DFT-PBEsol run on Co2NiCuAl4 (P4mm), Ir substituting for Co (site 2 of 2), 1 in 8 finished: density of states within about 0.4 eV of the Fermi level = 0.384 states/eV per atom, spin polarisation near the Fermi level = 2.38 %, net spin moment of the cell = 0.349 μB, largest spin moment on one atom = 0.198 μB
r2SCAN+rVV10 run on Al6Cu3Co (No. 156), Zn substitutional on Al (Zn_Al) (site 6 of 6), 1-in-18 replacement finished: density of states within about 0.4 eV of the Fermi level = 0.194 states/eV per atom
hybrid DFT (HSE06) run on MnNb2Ta2 (No. 139), neutral Ta monovacancy (V_Ta), 25 atoms per supercell finished: density of states within about 0.4 eV of the Fermi level = 0.759 states/eV per atom
OFR2 run on Ga2FeZr6 (No. 189) finished: density of states within about 0.4 eV of the Fermi level = 1.084 states/eV per atom
r2SCAN+rVV10 run on Ti4Mg2CN (No. 164) finished: density of states within about 0.4 eV of the Fermi level = 0.634 states/eV per atom
DFT-PBEsol run on W3CoB3 (Cmcm), Mo substituting for W (15-fold site), 1 in 18 finished: density of states within about 0.4 eV of the Fermi level = 0.428 states/eV per atom
DFT (r2SCAN) run on Al11RuY (No. 2), neutral Al monovacancy (V_Al) (next to 8 Al and 2 Ru), 26 atoms per supercell finished: density of states within about 0.4 eV of the Fermi level = 0.370 states/eV per atom
DFT-PBEsol run on SnZrHf (No. 157), Ti substitutional on Hf (Ti_Hf), 1-in-9 replacement finished: density of states within about 0.4 eV of the Fermi level = 0.626 states/eV per atom
DFT-PBEsol run on purple plague (Al2Au), Na substitutional on Al (Na_Al), 12.5% Na substitution finished: density of states within about 0.4 eV of the Fermi level = 0.335 states/eV per atom
MS0 run on Cu4Ca3Sr (No. 156), Ta substitutional on Ca (Ta_Ca) (site 3 of 3), 1-in-12 replacement finished: density of states within about 0.4 eV of the Fermi level = 0.657 states/eV per atom
DFT-PBEsol run on Rh8IrRuV2 (No. 12) finished: density of states within about 0.4 eV of the Fermi level = 0.923 states/eV per atom, shear modulus (Hill average) = 173.2 GPa, Young's modulus (Hill average) = 434.7 GPa, highest zone-centre vibration of the computed cell = 273.6 cm⁻¹, energy of mixing from VIrRh4 and VRuRh4 in the Cmmm structure = -0.893 meV/atom, Poisson's ratio (Hill average) = 0.255
HISS run on Al2V6C (No. 71), neutral Al monovacancy (v_Al), 36 atoms per supercell finished: density of states within about 0.4 eV of the Fermi level = 0.351 states/eV per atom
hybrid DFT (HSE06) run on GaCo5Mn6 (No. 65) finished: density of states within about 0.4 eV of the Fermi level = 0.387 states/eV per atom, spin polarisation near the Fermi level = -34.65 %, largest spin moment on one atom = 3.621 μB
vdW-DF2 run on Ru5MoW2Ta2 (No. 10), Ni substitutional on Ru (Ni_Ru) (next to 2 Mo, 5 Ru, 2 Ta and 4 W), 1-in-15 replacement finished: density of states within about 0.4 eV of the Fermi level = 0.699 states/eV per atom
DFT-PBEsol run on GaNi2GeO6 (No. 146), neutral Ga monovacancy (V_Ga), 40 atoms per supercell finished: density of states within about 0.4 eV of the Fermi level = 0.302 states/eV per atom, spin polarisation near the Fermi level = 15.82 %, net spin moment of the cell = 8.819 μB, largest spin moment on one atom = 1.187 μB
hybrid DFT (HSE06) run on MoPt2-type Pt2W, In substitutional on Pt (In_Pt), 25% In substitution finished: density of states within about 0.4 eV of the Fermi level = 0.469 states/eV per atom
DFT (r2SCAN) run on Na3AuIn2 (Fd-3m), neutral In vacancy, 24-atom cell finished: density of states within about 0.4 eV of the Fermi level = 0.359 states/eV per atom
r2SCAN+D3(BJ) run on Pt3S2Se2Te2 (No. 12), neutral Se antisite on the Te site (Se_Te), 27 atoms per supercell finished: density of states within about 0.4 eV of the Fermi level = 0.212 states/eV per atom
DFT (r2SCAN) run on Ti4Ag2Al9Fe (Cm), far pair finished: density of states within about 0.4 eV of the Fermi level = 0.448 states/eV per atom, spin polarisation near the Fermi level = -2.68 %, net spin moment of the cell = 4.012 μB, largest spin moment on one atom = 2.722 μB
HSE06+D3(BJ) run on WTaS2Se2 (No. 160), Br substitutional on Se (Br_Se) (next to 3 W), 1-in-8 replacement (remark: doubtful: the average over energy may be far from the value at the Fermi level itself, and can even change the other way) finished: density of states within about 0.4 eV of the Fermi level = 0.209 states/eV per atom
r2SCAN+SOC run on GaHf5 (No. 65), Li substitutional on Ga (Li_Ga), 1-in-6 replacement finished: density of states within about 0.4 eV of the Fermi level = 0.965 states/eV per atom
DFT (r2SCAN) run on ScAgZn2 (F-43m) finished: density of states within about 0.4 eV of the Fermi level = 0.392 states/eV per atom
DFT-PBEsol run on Mo2Cr3V4 (No. 8) finished: density of states within about 0.4 eV of the Fermi level = 0.763 states/eV per atom, energy of mixing from V4Mo5 and V4Cr5 in the C2/m structure = 27.90 meV/atom
rev-vdW-DF2 run on Au2Mg4Ca (No. 136) finished: density of states within about 0.4 eV of the Fermi level = 0.413 states/eV per atom